First-principles data

crystal; symmetry; case; functional; atomic volume [Å³/atom]
RuYNaH6; F-43m; -1.6% (111) biaxial strain; vdW-DF3-opt2; 9